Task: estimate the LAK result for HfAl2Ga (F222, No. 22) (remark: doubtful).
Answer: extinction coefficient at 589 nm 1.976

Q: What does HSE06 give for Na5AgAs2S8 (Pm, No. 6) (remark: doubtful)?
A: The extinction coefficient at 589 nm is 0.000.

Q: What does rMGGAC give for RbCsAu4AsP (F222, No. 22) (remark: doubtful)?
A: The extinction coefficient at 589 nm is 1.197.

Q: What does M08-HX give for NaAg5As2S8 (Pm) (remark: doubtful)?
A: The extinction coefficient at 589 nm is 0.000.

Task: estimate the GGA-PBEsol result for Ca2AgCu3P4 (P-4m2, No. 115) (remark: doubtful).
Answer: extinction coefficient at 589 nm 1.981

Task: estimate the r²SCAN result for ordered In0.5Ga0.5S (I4/mcm, No. 140) (remark: doubtful).
Answer: extinction coefficient at 589 nm 0.460

Task: estimate the r²SCAN result for SrTeV2O8 (C2/m, No. 12) (remark: doubtful: two programs disagree under PBEsol).
Answer: extinction coefficient at 589 nm 0.153 and extinction coefficient at 193 nm 1.240

Task: estimate the GGA-PBEsol result for SrSeV2O8 (C2/m) (remark: doubtful: two programs disagree under PBEsol).
Answer: extinction coefficient at 589 nm 0.007 and extinction coefficient at 193 nm 1.684